r2SCAN meta-GGA run on AgDy2Ir(111) (space group Fm-3m) finished: work function φ = 3.17 eV